Computed values

| Compound | Space group | Case | Functional | Result |
|---|---|---|---|---|
| V12Al3C8 | P6_3/mcm, no. 193 | - | r²SCAN | net magnetic moment μ 0.0 μB/atom |
| Ca2SnS4 | Pmn2_1, no. 31 | - | TASK | computed Eg,dir^TASK − Eg,fund^TASK 0.28 eV |
| Mn3As | Cmcm, no. 63 | - | r2SCAN+rVV10 | formation enthalpy -0.3 eV/atom |
| NiAl2TiO6 | R3, no. 146 | - | r²SCAN | computed bandgap energy 2.6 eV |
| Lu2Zn2O5 | Pnma, no. 62 | - | r²SCAN | ρ 8.52 g/cm³; E_compound − E_competing phases 112 meV per atom; E_coh 5.63 eV/atom |
| GeRu2O7 | P2_1/c, no. 14 | - | r2SCAN+rVV10 | ρ 6.38 g/cm³; E_compound − E_competing phases 9 meV per atom; E_coh 5.05 eV/atom |
| Mn2Ni3Si3 | Im-3m, no. 229 | - | r²SCAN | computed bandgap energy 0.0 eV |
| ZnAu3GaSe4 | Cm | - | r2SCAN+rVV10 | ρ 8.52 g/cm³; E_compound − E_competing phases 69 meV per atom; E_coh 3.34 eV/atom; electronic density of states at the Fermi level N(EF) 0.18 per eV per atom |
| KTlBiF6 | P31c, no. 159 | - | r²SCAN | elastic shear modulus 21 GPa; E-modulus 54 GPa |
| InAlO | Cc, no. 9 | treated as non-magnetic | r²SCAN | ρ 5.18 g/cm³; E_coh 4.71 eV/atom; electronic density of states at the Fermi level N(EF) 0.12 per eV per atom |
| SrCdI4 | Cmcm, no. 63 | - | r²SCAN | bulk elastic modulus 11 GPa |
| SrScO2 | P2_1/m, no. 11 | - | r²SCAN | ρ 4.08 g/cm³; E_compound − E_competing phases 90 meV per atom; E_coh 5.98 eV/atom; electronic density of states at the Fermi level N(EF) 0.11 per eV per atom |
| InZr2SiN5 | P2/c, no. 13 | - | r²SCAN | net magnetic moment μ 0.0 μB/atom |
| SrCaO2 | R-3m, no. 166 | treated as non-magnetic | r²SCAN | volume per atom 15 A^3/atom |
| Sr2NiO4 | I4/mmm, no. 139 | (001) slab | r²SCAN | workfunction 3.8 eV |
| Cu3VO6 | P2_1/c, no. 14 | - | r²SCAN | largest site-resolved magnetic moment 0.88 Bohr magnetons; magnetisation μ0M 0.00 T; E(lowest non-FM order) − E(FM) -32 meV per magnetic atom |